The (0001) surface of CaMg2Bi2 (space group P-3m1) (ending in half a plane of Ca over Bi, from the bulk band edges) was studied in r²SCAN+rVV10, where its ionization potential equals 2.4 eV.
A random alloy of Zr0.25Hf0.75O2 (space group P21/c) was studied in HSE06, where its calculated band gap with spin-orbit coupling equals 5.49 eV, its calculated least direct gap equals 5.55 eV and its calculated gap bowing equals 0.42 eV.
Within r2SCAN, half-Heusler SnCoTa (311) (top layer half a plane of Sn, then Co) is found to have a work function of 4.4 eV.
A missing silver atom in SnAg$_{2}$GeS$_{4}$ (space group Pmn2$_{1}$) was studied in HSE06, where its transition level above valence band (0/-1) equals 0.03 eV and its transition level below conduction band (0/-1) equals 2.16 eV.
Within r2SCAN, Sr2MnO3Cl (space group P4/nmm) is found to have a formation energy of -2.7 eV/atom.
Within r2SCAN, a pair of Ba_Pt and Pt_Ba antisite defects in C15 Laves phase Pt$_{2}$Ba (charge: 0) is found to have an energy to exchange two nearby atoms of 4.29 eV.
FeYSr$_{3}$O$_{6}$ (10$\bar{1}$1) (space group R$\bar{3}$c) (top layer half a plane of Fe, then O) was studied in r²SCAN+U, where its moment within spheres of topmost atoms (Fe) equals 3.17 μB.
α-P$_{3}$N$_{5}$ (20$\bar{1}$) (space group C2/c) (top layer half a plane of P, then P and N) was studied in r2SCAN, where its work function equals 6.5 eV.